DFT results

Crystal, Space group, System, Theory, Calculated bandgap [eV]
CdMgSe2, Pmn2_1, -, HSE06, 1.92
TaAsO5, P4/nmm, -1.2% uniaxial strain along [110], HSE06, 5.63
Li2GaAlO4, I-4, -, r2SCAN+SOC, 4.91
Al2NiTi, P4/mmm, -, mBEEF, 0.00
cubic MoBaO3, -, "uniaxial [001] strain of +1%, laterally clamped", HSE06, 0.00
Sr4PbSe5, I4/m, -, HISS, 2.89
Th2N2Se, P-3m1, uniaxially strained by +2% along [1-100], HISS+SOC, 2.77
SrZn2F6, C2/m, "+2.4% biaxial strain in the (001) plane, other dimensions held", HSE06, 6.81